Simulation summary

When monoclinic C7H6AuCl3N2 (space group Cc) is calculated with HSE, the calculated minimum direct energy gap is 2.84 eV, the bandgap calculated with spin–orbit coupling (SOC) is 2.66 eV and the calculated direct band gap with SOC is 2.88 eV.